Calculated properties

- TeSeO4 (#46): DFT-PBE E_f -0.86 eV/atom
- Fe2CoP (#82): DFT-r2SCAN D_calc 7.48 g cm⁻³, signed distance to the hull of all other phases (positive above) 64 meV atom⁻¹, cohesive energy per atom 4.64 eV/atom, total density of states (TDOS) at EF 0.51 per eV per atom
- Nd6Mn4P4O7 (P-4m2): DFT-r2SCAN volume per atom 17.6 Å³ per atom
- K2CuIO6 (#225): r²SCAN+rVV10 calculated band gap 0.00 eV
- LiNH2 (Fddd): DFT-HSE06 calculated band gap 4.63 eV
- Rb5Co2F12 (#83): r²SCAN+U D_calc 3.90 g cm⁻³, signed distance to the hull of all other phases (positive above) 4 meV atom⁻¹
- YCoB4 (#63): DFT-r2SCAN D_calc 5.68 g cm⁻³, signed distance to the hull of all other phases (positive above) 64 meV atom⁻¹, cohesive energy per atom 6.13 eV/atom, total density of states (TDOS) at EF 0.24 per eV per atom
- Cs4Mg4Pb3 (#139): DFT-r2SCAN volume per atom 45.8 Å³ per atom
- TlMnO2 (P-1): DFT-PBEsol largest atom-resolved magnetic moment 2.95 μ_B, Js 0.00 T, E(lowest non-FM order) − E(FM) -121 meV per magnetic atom
- EuIF (#166): r²SCAN+U, with Eu²⁺ and U = 5 eV position of the lowest unoccupied 4f level (r2SCAN+U) 11.0 eV, position of the highest occupied 4f level (r2SCAN+U) 0.4 eV
- Mn4F15 (#5): r²SCAN+rVV10 (remark: the magnetic order is undecided) largest atom-resolved magnetic moment 2.89 μ_B, Js 0.68 T, E(lowest non-FM order) − E(FM) 0.0 meV per magnetic atom
- Cu3Hg(OH)6Cl2 (R-3m): r²SCAN+rVV10 D_calc 4.63 g cm⁻³, cohesive energy per atom 3.51 eV/atom